Calculated properties

rev-vdW-DF2 predicts that IBrCl$_{2}$ in P-1, no. 2 has a ρ$_{calc}$ of 3.63 g/cc and an energy above the convex hull of competing phases of 3 meV per atom.

PBE+D3 predicts that C$_{3}$SeBr in C2/c, no. 15 has a ρ$_{calc}$ of 3.59 g/cc.

r²SCAN predicts that HfCoSn in P-62m, no. 189 has a ρ$_{calc}$ of 11.44 g/cc, an energy above the convex hull of competing phases of 13 meV per atom, an E$_{coh}$ of 5.16 eV/atom and a Fermi-level density of states of 0.21 per eV per atom.

r2SCAN+rVV10 predicts that NaTmTi$_{2}$O$_{6}$ in Pmn2$_{1}$, no. 31 has a ρ$_{calc}$ of 5.96 g/cc and an energy above the convex hull of competing phases of -3 meV per atom.